Within PBE, a (100) slab of D022 NbPd3 (space group #139) (film 3.9 angstroms in thickness) is found to have an electronic density of states near the Fermi level (within about 0.2 eV) of 1.177 states/eV per atom.
The (100) surface of Cu3SbSe4 (space group I-42m) (11.3 Å film) was studied in WC (remark: doubtful: the cell's symmetry or starting geometry may have kept it from a lower structure), where its electronic density of states near the Fermi level (within about 0.2 eV) equals 0.527 states/eV per atom.
Within PBEsol, a (111) slab of MnNi3 (approx. thickness 8 Å, Pd instead of the outermost Ni) is found to have an electronic density of states near the Fermi level (within about 0.2 eV) of 1.086 states/eV per atom, a spin polarization near the Fermi level of -16.28 % and a largest local spin magnetic moment μ_spin of 3.378 μ_B.
The (110) surface of beta-Sn (space group I41/amd) (8.4 Å film) was studied in WC (remark: doubtful), where its electronic density of states near the Fermi level (within about 0.2 eV) equals 0.658 states/eV per atom.
The (100) surface of WHfO4 (space group Pmn21) (9.1 Å film) was studied in PBE, where its electronic density of states near the Fermi level (within about 0.2 eV) equals 0.258 states/eV per atom.
A (010) slab of orthorhombic palladium monosilicide (film 6.9 angstroms in thickness) was studied in PBE, where its electronic density of states near the Fermi level (within about 0.2 eV) equals 0.409 states/eV per atom.
Within PBE, SnSb (tin antimonide) (space group #123) is found to have an electronic density of states near the Fermi level (within about 0.2 eV) of 0.565 states/eV per atom.
Within RPBE, the (11-20) surface of RhPt (space group R-3m) (8.2 Å film) is found to have an electronic density of states near the Fermi level (within about 0.2 eV) of 1.798 states/eV per atom.
A (0001) slab of Tl (thallium) (roughly 14 angstroms thick) was studied in LDA, where its electronic density of states near the Fermi level (within about 0.2 eV) equals 0.535 states/eV per atom.
A (001) slab of ordered W0.5Mo0.5 (space group #47) (film 4.4 angstroms in thickness) was studied in PBE, where its electronic density of states near the Fermi level (within about 0.2 eV) equals 0.994 states/eV per atom.
Within LDA, a (010) slab of ordered Hf0.6Zr0.4N (space group #71) (film 4.5 angstroms in thickness) is found to have an electronic density of states near the Fermi level (within about 0.2 eV) of 0.456 states/eV per atom.
A (010) slab of TiIrSi2 (space group #26) (film 4.7 angstroms in thickness) was studied in PBE (remark: doubtful: the k-mesh, or the interpolation on it, may be too coarse), where its electronic density of states near the Fermi level (within about 0.2 eV) equals 0.734 states/eV per atom.
A 2D form of ordered W0.75Mo0.25Te1.75Se0.25 (space group #6) (number of layers: 2) was studied in PBE, where its electronic density of states near the Fermi level (within about 0.2 eV) equals 0.252 states/eV per atom.
Within PBEsol, a (0001) slab of NaBi3 (space group #194) (film 8.4 angstroms in thickness) is found to have an electronic density of states near the Fermi level (within about 0.2 eV) of 0.379 states/eV per atom.
Within PBEsol, a (10-10) slab of Nb2AlC MAX phase (space group #194) (film 5.4 angstroms in thickness) (remark: doubtful) is found to have an electronic density of states near the Fermi level (within about 0.2 eV) of 0.549 states/eV per atom.
A (010) slab of NbWSi4 (space group #65) (film 12.1 angstroms in thickness) was studied in r²SCAN+rVV10, where its electronic density of states near the Fermi level (within about 0.2 eV) equals 0.376 states/eV per atom.
A (110) slab of Hf2ReZn (space group #225) (film 6.9 angstroms in thickness) was studied in PBEsol, where its electronic density of states near the Fermi level (within about 0.2 eV) equals 0.699 states/eV per atom.
Within PBEsol, a (11-20) slab of HfTaN2 (space group #187) (film 9.0 angstroms in thickness) is found to have an electronic density of states near the Fermi level (within about 0.2 eV) of 0.486 states/eV per atom.
Within rev-vdW-DF2, PdTaNbS6 (space group #8) is found to have an electronic density of states near the Fermi level (within about 0.2 eV) of 0.157 states/eV per atom.
NiSi (nickel monosilicide) (space group #59) was studied in PBE, where its electronic density of states near the Fermi level (within about 0.2 eV) equals 0.274 states/eV per atom and its average Fermi velocity equals 5.870 10⁵ m/s.
Within PBE, a (10-10) slab of niccolite (nickel arsenide) (film 12.7 angstroms in thickness) is found to have an electronic density of states near the Fermi level (within about 0.2 eV) of 0.634 states/eV per atom.
A (100) slab of In2AlNSb2 (space group #119) (film 6.2 angstroms in thickness) was studied in r2SCAN, where its electronic density of states near the Fermi level (within about 0.2 eV) equals 0.166 states/eV per atom.
Within WC, a (110) slab of Fe2PtNi (space group #47) (film 6.4 angstroms in thickness) is found to have an electronic density of states near the Fermi level (within about 0.2 eV) of 0.866 states/eV per atom, a spin polarization near the Fermi level of -61.36 % and a largest local spin magnetic moment μ_spin of 2.988 μ_B.
Within AM05, the (100) surface of WP2 (space group C2/m) (11.1 Å film) is found to have an electronic density of states near the Fermi level (within about 0.2 eV) of 0.419 states/eV per atom.